compound; space group; system; theory; remark; result
the gas-phase dissociative ionization e⁻ + ReF5 → ReF4⁺ + F + 2 e⁻; -; -; ωB97M-V//ωB97X-D3(BJ); not checked against measurements; minimum energy thermochemically required for the reaction at 0 K 13.86 eV
bare Si(001)-2×1; -; reaction NH3(g) → NH2* + H* (dissociative adsorption) at facing atoms of two dimer rows (bare Si and bare Si), simulation box cross-sectional area: 2.36 nm2; transition-state theory on RPBE//r2SCAN+rVV10; "r2SCAN+rVV10 missed its lab check on barriers; the path was followed in a higher electronic state"; base-10 log of the elementary-step rate constant, in s⁻¹, from the adsorbed initial state at 1000 °C 8.5
rutile TiO2 with 1 N for O and 1 interstitial H in 16 formula units; -; lowest arrangement found, stress-free, space group Cm, the ideal rutile cell's axes a ≤ b, single domain at 0 K and fixed strain; LDA; "the same calculation in r2SCAN+rVV10 missed its lab check; the rutile cell can't hold a distortion that may lower it; undoped rutile TiO2 comes out much too soft"; "secant permittivity along c between ±1 MV/cm 232; induced polarisation along the c axis at 1 MV/cm 20.46 μC/cm2; energy stored per unit volume in a 1 MV/cm field parallel to c 9.78 J/cm³"
amorphous SiO2 with 4.1×10¹⁴ OH/cm²; -; "reaction O-[C4H12NSi]* + HfCl4 → O-HfCl3* + [C4H12NSi]Cl at a full inhibitor layer of bis(dimethylamino)dimethylsilane (bound by SiMe2(NMe2)2 + H* → SiC4H12N* + C2H7N; 2.1 per nm²), at a gas pressure of 10 Pa, in a 1.45 nm² simulation cell"; transition-state theory on r2SCAN+rVV10; "not checked against measurements; from a constrained structure, not a true saddle; one patch of a glass that a learned potential made; the slab has a lower form; with estimated vibrations"; "log10 of the pre-exponential factor for the reaction from the adsorbed state in s⁻¹ at 250 °C 13.1; log10(k/s⁻¹) from the adsorbed state at 250 °C 0.0"
pristine am-Al2O3 surface; -; "surface O atom (bonded to 2 Al; 1.2 Å below the surface's top heavy atom; one of 4 alike)"; r2SCAN+rVV10; one small patch, and a learned potential made the glass; "smallest bond length d(O–Al) 1.69 Å; longest O-Al bond distance 1.70 Å"
a-HfO2/a-InGaZnO4 stack; -; "O atom (bonded to 2 Zn at 1.85 to 1.89 Å and 1 In at 2.01 Å; 2.8 Å from the defect's centre; 0.2 Å into the amorphous InGaZnO4 from the interface) at an O vacancy with added F (charge +1; 2.6 Å into the amorphous InGaZnO4 from the interface) in a stack"; HSE06 ΔSCF; "atoms' shifts narrowly missed their lab check; one small model of the interface; includes a wider rearrangement of the stack"; O 1s chemical shift relative to the same atom in the absence of the defect 0.53 eV
first intermediate in the aqueous cleavage of the Si-N bond of Si(NHSiH3)(NH2)2-NHSiH3 (a cluster model of silicon nitride) by HF with H3O⁺; -; "3 further explicit waters, etchant at 1 mol/L, its parts already together, associative path; at this point: adduct"; ωB97M-V/SMD//B3LYP-D4; -; "WBI of the Si–N bond to the leaving group 0.81; partial charge on the central Si from IAO population analysis 1.78 e; IAO charge on the leaving N -1.17 e; Wiberg bond index of the newly formed Si–F bond 0.47"
amorphous In-Ga-Zn oxide (In:Ga:Zn = 2:1:1); -; "O atom (bonded to 2 In, 1 Ga and 1 Zn; 3.49 Å from the defect) at an O vacancy (charge +2; the missing O was bonded to 2 Ga and 1 Zn; nearest metals Zn at 2.0 Å, Ga at 2.2 Å, Ga at 2.3 Å, Ga at 2.5 Å and Ga at 3.3 Å)"; HSE06 on r2SCAN geometries; "such values missed their lab check; a learned potential made the glass"; ¹⁷O quadrupole coupling C_Q (eQV_zz/h) 2.36 MHz
P-site-doped InP (F-43m) with 6.1×10²⁰ Si atoms per cm³ (3.12% of that sublattice); -; periodic impurity array (q = 0), undoped r2SCAN+rVV10 latt. params., w/o SOC; HSE06 on r2SCAN geometries; not checked against measurements; "doping-induced valence band edge shift (aligned at the host cores) 0.166 eV; retained spectral weight at the valence band maximum (VBM) 89 %; proportion of the VBM wavefunction residing on Si 6.0 %; CBM shift upon doping, with host-core alignment 0.083 eV; unfolded spectral weight of the conduction band minimum 97 %; Si character of the CBM 0.9 %"
tetragonal (P42/nmc) Hf0.5Zr0.5O2 with Gd on 6.25% of the cation sites, Si on 3.12% of the cation sites and compensating vacancies on 1.56% of the O sites; -; stress-free, one quasi-random Zr15Hf14Gd2SiO63 cell; r2SCAN+rVV10; this method missed its lab check; E − E_Pca2_1 -17.7 meV per formula unit
Li2AgSn2; #141; cell and coordinates from the r²SCAN meta-GGA; r²SCAN; -; "ballistic-limit conductance per cross-sectional area, current crossing the (001) plane 0.264 ×10¹⁵ S/m²; ballistic-limit conductance per cross-sectional area, current crossing the (100) plane 0.371 ×10¹⁵ S/m²; ballistic-limit conductance per cross-sectional area, current crossing the (110) plane 0.353 ×10¹⁵ S/m²; ballistic-limit conductance per cross-sectional area, current crossing the (101) plane 0.371 ×10¹⁵ S/m²; ballistic-limit conductance per cross-sectional area, current crossing the (111) plane 0.352 ×10¹⁵ S/m²"
hcp zinc; -; (10-11) surface orientation, [-12-10] transport direction, no grain boundaries, purely diffuse surface scattering; r2SCAN + a Boltzmann size-effect model; not checked against measurements; "resistivity of a 5 nm wide square wire at 295 K 20.3 μΩ·cm; resistivity of a 10 nm wide square wire at 295 K 14.1 μΩ·cm; resistivity of a 20 nm wide square wire at 295 K 10.6 μΩ·cm"
gaseous SiPhCl2; -; name: dichloro(phenyl)silicon; binary-encounter-Bethe (BEB) theory on Hartree-Fock orbitals with an ωB97M-V threshold; not checked against measurements; "maximum total electron-impact ionization cross section 20.8 Å²; electron impact energy at maximum σ_ion 72 eV"
wurtzite Al0.75Sc0.25N co-doped with Hf on 2.08% of cation sites and C on 2.08% of anion sites; -; stress-free, Al35Sc12HfCN47 SQS supercell, one configuration; GGA-PBEsol; -; longitudinal acoustic velocity along c (open circuit) 8.62 km/s
chlorine–arsenic neutral-atom pair in isolation; -; collision: head-on, energy: CM frame, electronic state: lowest found; scalar-relativistic r2SCAN; not checked against measurements; "r_min at 1000 eV 0.516 Å; r_min at 3000 eV 0.3422 Å"
aluminum; #225; substitutional tellurium (Te_Al); LAK + defect scattering theory; -; residual resistivity per atomic percent in the dilute limit 2.38 μΩ cm per at.%